crystal & system & method & remark & result \\
\hline
dissociation of adsorbed Mo(C₆H₆)₂ to adsorbed Mo(C₆H₆) and C₆H₆ on the Mo(321) surface with CO preadsorbed at a coverage of 6.6 nm⁻² & simulation cell of 1.67 nm² in the surface plane & rev-vdW-DF2 & this method missed its lab check on clean surfaces' barriers; the saddle has no imaginary mode on a rigid slab; a lower path may have been missed & apparent activation energy relative to the gas-phase reactant -3.03 eV \\
CH₃OH* → CH₃O* + H* on Ru(0001) with 1.3 2,3-dimethylbutadiene molecules per nm² preadsorbed & 1.59 nm² cell, dmbd: 2,3-dimethylbutadiene & optB88-vdW//rev-vdW-DF2 & the same calculation in rev-vdW-DF2 missed its lab check on clean surfaces' barriers; any barrier to entering the layer is left out & apparent activation energy relative to the gas-phase reactant -0.07 eV \\
SiI₃OC(CH₃)(CHC(CH₃)(O))(ads) → acac(ads) + SiI₃(ads) on NiSi(010) with Ni/Si termination (axes b < a < c) & acac: acetylacetonate & RPBE//rev-vdW-DF2 & it probably has a faster way to split; may include a sideways shift of the top layer, which this method favours; only an estimate, as no saddle converged; the top lies below the separated reactants or products & apparent activation energy relative to the gas-phase reactant -0.41 eV \\
the reaction AlH(CH3)2* → AlH(CH3)* + CH3* on Al/Ni-terminated NiAl(110) precovered with 2.4 dmap per nm² & 1.64 nm² cell, dmap: 1-dimethylamino-2-propoxide & rev-vdW-DF2 & this method missed its lab check on clean surfaces' barriers; the layer has a lower arrangement that the search missed; any barrier to entering the layer is left out & apparent activation energy relative to the gas-phase reactant -0.91 eV \\
elementary step Ir(CH₂CHCH₂)(CO)₃* → Ir(CO)₃* + CH₂CHCH₂* on Ir(211) in the presence of 2.2 preadsorbed CH₂CHCH₂ per nm² & simulation cell of 1.82 nm² in the surface plane & RPBE//rev-vdW-DF2 & only an estimate, as no saddle converged & apparent activation energy relative to the gas-phase reactant -0.19 eV; ETS(covered) − ETS(clean), both relative to the gas phase 1.26 eV \\
surface reaction SiH₂Br₂_ads → SiH₂Br_ads + Br_ads on C54-type TiSi₂(131) terminated by both Si and Ti atoms (axis convention a < b < c) & - & rev-vdW-DF2 & this method missed its lab check; it probably has a faster way to split & apparent activation energy relative to the gas-phase reactant -1.91 eV \\
reaction Si2Cl6* → 2 SiCl3* on Co/Si-terminated CoSi(100) precovered with 13.7 Si per nm² & simulation cell of 1.17 nm² in the surface plane & RPBE//rev-vdW-DF2 & the barrier may be too low, as DFT didn't follow the whole path; DFT didn't follow the whole path & apparent activation energy relative to the gas-phase reactant 1.14 eV \\
decomposition of surface-bound CO₂ to surface-bound CO and O on Si-terminated Mo₃Si(110) bearing an O precoverage of 17.0 per nm² & simulation cell of 1.35 nm² in the surface plane & RPBE//rev-vdW-DF2 & the layer has a lower arrangement that the search missed; the surface itself rearranges; counts from the reactant's rearranged layer; the top may be too high, as its layer is in a higher form than the reactant's; the search may have missed a lower arrangement of the layer; may include a further rebuilding of the surface & apparent activation energy relative to the gas-phase reactant 2.33 eV \\
the reaction Pt(CH3)2(CO)2* → Pt(CH3)2(CO)* + CO* on Si-terminated PtSi(011) (axes b < a < c) precovered with 17.7 Pt per nm² & 1.58 nm² cell & optB88-vdW//rev-vdW-DF2 & the same calculation in rev-vdW-DF2 missed its lab check on clean surfaces' barriers & apparent activation energy relative to the gas-phase reactant -2.38 eV \\
surface decomposition of MoCl₄* to MoCl₃* + Cl* on the Si termination of Mo₅Si₃(110) & - & optB88-vdW//rev-vdW-DF2 & the same calculation in rev-vdW-DF2 missed its lab check; the path may not begin at the reactant's pose; it probably has a faster way to split & apparent activation energy relative to the gas-phase reactant -3.47 eV \\
reaction Mo(N(CH3)2)4* → Mo(CH3NCH2)(N(CH3)2)3* + H* on Si-terminated tetragonal MoSi2(112) precovered with 6.1 Cl per nm² & simulation cell of 1.65 nm² in the surface plane & RPBE//rev-vdW-DF2 & the surface itself rearranges; the layer rearranges into a higher form than its reference, and a lower one may exist; the search may have missed a lower arrangement of the layer; may include a further rebuilding of the surface; any barrier to entering the layer is left out & apparent activation energy relative to the gas-phase reactant 4.00 eV \\
reaction SiH3N(CH3)2* → N(CH3)2* + SiH3* on Si-terminated MnP-type RhSi(011) (axes b < a < c) precovered with 20.2 Rh per nm² & simulation cell of 1.58 nm² in the surface plane & rev-vdW-DF2 & this method missed its lab check on clean surfaces' barriers; the path may rise further; only an estimate, as no saddle converged; a reactant or product has no intact minimum; further bonds break past the saddle & apparent activation energy relative to the gas-phase reactant -0.52 eV \\
cleavage of RuH₂(PF₃)₄* into RuH(PF₃)₄* + H* on a RuAl(100) slab terminated by Al and pre-covered by 4.3 C₂H₅ per nm² & simulation cell of 1.61 nm² in the surface plane & optB88-vdW//rev-vdW-DF2 & the same calculation in rev-vdW-DF2 missed its lab check on clean surfaces' barriers; the program warned about an electronic state & apparent activation energy relative to the gas-phase reactant 0.46 eV \\
Co(CH₂CHCH₂)(CO)₃(a) → Co(CO)₃(a) + CH₂CHCH₂(a), CoSi₂(110), Co/Si termination & - & RPBE//rev-vdW-DF2 & the path may rise further; only an estimate, as no saddle converged; further bonds break past the saddle & apparent activation energy relative to the gas-phase reactant 0.31 eV \\
cleavage of Si₂Cl₆* into SiCl₂SiCl₃* + Cl* on a NiSi₂(111) slab terminated by Si and pre-covered by 5.2 CH₂CHCH₂ per nm² & simulation cell of 1.15 nm² in the surface plane & rev-vdW-DF2 & this method missed its lab check on clean surfaces' barriers; the layer has a lower arrangement that the search missed; the surface itself rearranges; the search may have missed a lower arrangement of the layer; the barrier may be too low, as DFT didn't follow the whole path & apparent activation energy relative to the gas-phase reactant 1.47 eV \\
reaction Rh(C2H4)2(acac)* → Rh(C2H4)2* + acac* on Rh(111) precovered with 10.2 Si per nm² & 1.57 nm² cell, acac: acetylacetonate & r2SCAN+rVV10//rev-vdW-DF2 & the same calculation in rev-vdW-DF2 missed its lab check on clean surfaces' barriers; the saddle has no imaginary mode on a rigid slab; the surface itself rearranges; the slab's lower magnetic state isn't used & apparent activation energy relative to the gas-phase reactant -4.13 eV \\
the reaction Co(CH2CHCH2)(CO)3* → Co(CH2CHCH)(CO)3* + H* on Co(0001) & - & r2SCAN+rVV10//rev-vdW-DF2 & the same calculation in rev-vdW-DF2 missed its lab check; its magnetic state may differ from rev-vdW-DF2's; it probably has a faster way to split & apparent activation energy relative to the gas-phase reactant -1.97 eV \\
reaction Ru(CO)4* → Ru(CO)3* + CO* on Ru/Si-terminated CsCl-type RuSi(110) precovered with 16.5 Ru per nm² & simulation cell of 0.97 nm² in the surface plane & rev-vdW-DF2 & this method missed its lab check on clean surfaces' barriers; the program warned about an electronic state & apparent activation energy relative to the gas-phase reactant -5.39 eV \\
H transfer to the surface (SiH₃Cl* → SiH₂Cl* + H*) on the Si-terminated (112) slab of tetragonal WSi₂ with a preadsorbed F layer of 16.9 atoms nm⁻² & simulation cell of 1.24 nm² in the surface plane & optB88-vdW//rev-vdW-DF2 & the same calculation in rev-vdW-DF2 missed its lab check on clean surfaces' barriers; the layer has a lower arrangement that the search missed; the barrier may be too high, as the path starts above the reactants' lowest state; the surface itself rearranges; the layer rearranges into a higher form than its reference, and a lower one may exist; may include a further rebuilding of the surface & apparent activation energy relative to the gas-phase reactant 2.02 eV \\
the reaction Si3H8* → SiH3SiH2* + SiH3* on Si-terminated NbSi2(10-12) precovered with 7.8 CH3 per nm² & 1.53 nm² cell & rev-vdW-DF2 & this method missed its lab check on clean surfaces' barriers; the saddle has no imaginary mode on a rigid slab; the surface itself rearranges; the layer rearranges into a higher form than its reference, and a lower one may exist; may include a further rebuilding of the surface; further bonds break past the saddle & apparent activation energy relative to the gas-phase reactant 0.68 eV \\